Calculated properties

[r2SCAN+rVV10] PdTeSe [P3m1]: per-atom electron population of the occupied Se(4p) states = 4.4, band center ε_4p − E_F of occupied Se states = -3.51 eV
[r2SCAN+rVV10] Rb6OI2Cl2 [C2/m]: per-atom electron population of the occupied Cl(3p) states = 5.8, DOS-weighted average of E − E_VBM over occupied Cl 3p states = -3.52 eV
[r2SCAN+U] Ba3Mn2TiO9 [P63/mmc]: per-atom electron population of the occupied Ba(5p) states = 5.9, DOS-weighted average of E − E_VBM over occupied Ba 5p states = -10.18 eV, per-atom electron population of the occupied Mn(3d) states = 4.8, DOS-weighted average of E − E_VBM over occupied Mn 3d states = -3.74 eV, per-atom electron population of the occupied Ti(3d) states = 2.0, DOS-weighted average of E − E_VBM over occupied Ti 3d states = -3.00 eV
[r²SCAN] LaAu2ZnGe [I-4m2]: per-atom electron population of the occupied La(5d) states = 2.2, band center ε_5d − E_F of occupied La states = -2.48 eV, per-atom electron population of the occupied La(4f) states = 0.2, band center ε_4f − E_F of occupied La states = -1.81 eV, per-atom electron population of the occupied Au(5d) states = 9.6, band center ε_5d − E_F of occupied Au states = -5.18 eV
[r²SCAN] La2Pd2Pt5Sb [P4/mbm]: per-atom electron population of the occupied Pt(5d) states = 9.0, band center ε_5d − E_F of occupied Pt states = -3.15 eV, per-atom electron population of the occupied Sb(5s) states = 1.6, band center ε_5s − E_F of occupied Sb states = -10.01 eV, per-atom electron population of the occupied Sb(5p) states = 3.4, band center ε_5p − E_F of occupied Sb states = -4.01 eV
[r²SCAN] NiGa2 [I4/mmm]: per-atom electron population of the occupied Ni(3d) states = 8.9, band center ε_3d − E_F of occupied Ni states = -2.30 eV, per-atom electron population of the occupied Ga(4s) states = 1.1, band center ε_4s − E_F of occupied Ga states = -6.79 eV, per-atom electron population of the occupied Ga(4p) states = 2.1, band center ε_4p − E_F of occupied Ga states = -3.88 eV
[r2SCAN+rVV10] La2InSe [Cmcm]: per-atom electron population of the occupied In(5p) states = 2.2, band center ε_5p − E_F of occupied In states = -1.30 eV, per-atom electron population of the occupied Se(4p) states = 4.5, band center ε_4p − E_F of occupied Se states = -4.21 eV
[r2SCAN+rVV10] (ClO2)GeF5 [C2221]: per-atom electron population of the occupied Ge(4s) states = 0.5, DOS-weighted average of E − E_VBM over occupied Ge 4s states = -6.50 eV, per-atom electron population of the occupied Ge(4p) states = 0.7, DOS-weighted average of E − E_VBM over occupied Ge 4p states = -3.56 eV, per-atom electron population of the occupied Cl(3p) states = 2.7, DOS-weighted average of E − E_VBM over occupied Cl 3p states = -6.69 eV
[r²SCAN] CrMnIrGe [F-43m]: per-atom electron population of the occupied Cr(3d) states = 5.2, band center ε_3d − E_F of occupied Cr states = -2.92 eV, per-atom electron population of the occupied Mn(3d) states = 5.6, band center ε_3d − E_F of occupied Mn states = -3.63 eV, per-atom electron population of the occupied Ir(5d) states = 8.1, band center ε_5d − E_F of occupied Ir states = -4.07 eV
[r²SCAN] RhNbO4 [C2/m]: per-atom electron population of the occupied Rh(4d) states = 7.2, DOS-weighted average of E − E_VBM over occupied Rh 4d states = -2.57 eV, per-atom electron population of the occupied Nb(4d) states = 2.6, DOS-weighted average of E − E_VBM over occupied Nb 4d states = -5.15 eV, per-atom electron population of the occupied O(2p) states = 4.8, DOS-weighted average of E − E_VBM over occupied O 2p states = -4.44 eV
[r²SCAN] Y2Ru2Zn [Immm]: per-atom electron population of the occupied Y(4d) states = 2.0, band center ε_4d − E_F of occupied Y states = -2.17 eV, per-atom electron population of the occupied Ru(4d) states = 7.6, band center ε_4d − E_F of occupied Ru states = -2.11 eV, per-atom electron population of the occupied Zn(3d) states = 9.9, band center ε_3d − E_F of occupied Zn states = -7.13 eV
[r²SCAN] Rb2KOsO4 [I4/mmm]: per-atom electron population of the occupied O(2p) states = 4.9, DOS-weighted average of E − E_VBM over occupied O 2p states = -3.72 eV
[r²SCAN] Mg3Ni2Si3 [Cmcm]: per-atom electron population of the occupied Ni(3d) states = 9.0, band center ε_3d − E_F of occupied Ni states = -2.57 eV, per-atom electron population of the occupied Si(3p) states = 3.6, band center ε_3p − E_F of occupied Si states = -3.55 eV
[r2SCAN+rVV10] PdSnSe4 [P2/m]: per-atom electron population of the occupied Pd(4d) states = 8.7, band center ε_4d − E_F of occupied Pd states = -4.19 eV, per-atom electron population of the occupied Sn(5s) states = 1.3, band center ε_5s − E_F of occupied Sn states = -8.10 eV, per-atom electron population of the occupied Sn(5p) states = 2.1, per-atom electron population of the occupied Se(4p) states = 4.3
[r²SCAN] SrRh [P63/mmc]: per-atom electron population of the occupied Rh(4d) states = 8.7, band center ε_4d − E_F of occupied Rh states = -2.12 eV
[r²SCAN] La6TaO12 [R-3]: per-atom electron population of the occupied O(2p) states = 4.8, band center ε_2p − E_F of occupied O states = -1.42 eV